{"formula": "the reaction cyclo[CH2CH2CH2CH2CH2]* → cyclo[CH2CH2CH2CH2CH]* + H* on Si-terminated hexagonal MoSi2(10-11)", "xc": "harmonic transition-state theory on RPBE//rev-vdW-DF2", "remark": "the barrier may be too low, as DFT didn't follow the whole path; the reactant is unbound in this method, so this means little", "log10 of the forward rate constant in s⁻¹ (200 °C)": -6.1, "log10 of the forward rate constant in s⁻¹ (300 °C)": -3.0, "log10 of the forward rate constant in s⁻¹ (400 °C)": -0.8}
{"formula": "the reaction CH3C(CH2)OH* → CH3C(CH)OH* + H* on Rh(211)", "xc": "harmonic transition-state theory on rev-vdW-DF2", "remark": "this method missed its lab check on barriers", "log10 of the forward rate constant in s⁻¹ (200 °C)": 9.9, "log10 of the forward rate constant in s⁻¹ (300 °C)": 10.5, "log10 of the forward rate constant in s⁻¹ (400 °C)": 10.9, "log10 of the backward rate constant in s⁻¹ (300 °C, per site at unit coverages)": 8.4, "log10 of the reaction probability per collision from the gas (300 °C)": 0.0}
{"formula": "surface reaction CH3CHCH2_ads → CH3CHCH_ads + H_ads on single-crystal Mo(321)", "xc": "harmonic transition-state theory on r2SCAN+rVV10//rev-vdW-DF2", "remark": "the same calculation in rev-vdW-DF2 missed its lab check on barriers", "log10 of the forward rate constant in s⁻¹ (200 °C)": 6.6, "log10 of the forward rate constant in s⁻¹ (300 °C)": 7.8, "log10 of the forward rate constant in s⁻¹ (400 °C)": 8.6, "log10 of the backward rate constant in s⁻¹ (300 °C, per site at unit coverages)": 1.9, "log10 of the reaction probability per collision from the gas (300 °C)": 0.0}
{"formula": "surface reaction CH3C(C)C(CH)(CH3)O_ads → CH3C(C)C(C)(CH3)O_ads + H_ads on single-crystal Ru(0001)", "xc": "harmonic transition-state theory on r2SCAN+rVV10//rev-vdW-DF2", "remark": "the same calculation in rev-vdW-DF2 missed its lab check on barriers", "log10 of the forward rate constant in s⁻¹ (200 °C)": 11.7, "log10 of the forward rate constant in s⁻¹ (300 °C)": 12.0, "log10 of the forward rate constant in s⁻¹ (400 °C)": 12.2, "log10 of the backward rate constant in s⁻¹ (300 °C, per site at unit coverages)": 7.1}